First-principles data

## MnSnF6 (Fm-3m)
MGGAC results
remark: not the ground state
maximum local spin moment: 4.667 Bohr magnetons

## Co2SbAsS2 (P2_1)
r²SCAN+rVV10 results
theoretical energy gap: 0.76 eV

## Cu2Au2Ag (C2/c)
r2SCAN meta-GGA results
minimum first-shell distance around Ag: 2.683 Å
distance from Ag to its farthest first-shell neighbor: 2.860 Å

## CaZrTi2O7 (C2)
MACE-MPA-0 (machine-learned potential) results
E_f: -3.34 eV/atom
experimental value: CaZrTi2O7 (zirconolite, C2/c): formation enthalpy -3713.8 kJ/mol (298.15 K, oxide melt solution calorimetry)

## ordered Rb0.5K0.5Ba0.5Sr0.5I3 (R3)
DFT (PBEsol) results
volume per atom: 49.6 Å³ per atom

## In4SbAs3 (Pm-3m)
PET-OMAD-S (machine-learned potential) results
E_f: -0.01 eV/atom

## MgCd2S3 (P-3m1), -0.5% biaxial strain parallel to (0001)
r2SCAN meta-GGA results
remark: without LO-TO splitting
highest-frequency Γ mode without LO–TO splitting: 327 cm^-1

## BaIn2P2 (P6_3/mmc)
GW (G0W0 from r²SCAN) results
theoretical energy gap: 0.73 eV

## Zr3RuZn2 (P4/mmm)
HSE06 hybrid DFT results
volume per atom: 18.0 Å³ per atom

## ordered In0.2Ga0.6Al0.2As (R3m)
DFT (PBEsol) results
E_f: -0.30 eV/atom

## ordered Al0.5Ga1.5NSb (P3m1)
MACE-MPA-0 (machine-learned potential) results
volume per atom: 18.8 Å³ per atom

## L12 VRh3, uniaxially strained by -2.4% along [001]
HISS results
lowest zone-center optical phonon frequency (negative if imaginary): 137.7 cm^-1

## cobalt disilicide (P4/mmm)
WC results
E_f: -0.42 eV/atom
experimental value: CoSi2 (Fm-3m): formation enthalpy -102.9 kJ/mol

## In2Ga3N3As2 (R3m)
DFT (PBEsol) results
shear modulus (VRH average): 41.01 GPa
VRH-averaged elastic modulus E: 107.7 GPa
C11: 154.1 GPa
C12: 61.63 GPa
C13: 56.86 GPa
C33: 215.0 GPa

## Mg6Tl2N (Fm-3m)
PET-OMat-S (machine-learned potential) results
volume per atom: 19.8 Å³ per atom

## WIr2Rh (Cmcm)
HSE06 hybrid DFT results
theoretical energy gap: 0.00 eV

## ordered Hf0.5Zr1.5Pd (P4mm)
PET-OMat-S (machine-learned potential) results
lowest zone-center optical phonon frequency (negative if imaginary): 64.36 cm^-1

## NaLuAs2O6 (R3)
DFT (PBEsol) results
remark: without LO-TO splitting
highest-frequency Γ mode without LO–TO splitting: 751 cm^-1

## VAg (P4/nmm)
DFT (PBEsol) results
E_f: 0.21 eV/atom

## CsSrH2F (P4/mmm)
PET-MAD-S 1.6+D3(BJ) (machine-learned potential) results
E_f: -1.58 eV/atom

## ordered Mg0.5Zn0.5Se (R-3m)
SCAN+rVV10 results
average electron effective mass: 0.23 m0

## MgCd2Zn3Se6 (P3m1)
DFT (PBEsol) results
average electron effective mass: 0.09 m0

## Ba2V2Se2OF2 (I4/mmm)
HSE06 hybrid DFT results
remark: not the ground state
volume per atom: 19.5 Å³ per atom

## AgSi (P2_1/m)
DFT-LDA results
theoretical energy gap: 0.00 eV